First-principles data

compound, space group, theory, result
MoCu3, Fm-3m, LDA, DOS within ~0.2 eV of EF 0.769 states/eV per atom; average Fermi velocity 2.591 10⁵ m/s
C₂Nb₂TaTi, "P3m1, trigonal", HSE06, DOS within ~0.2 eV of EF 0.483 states/eV per atom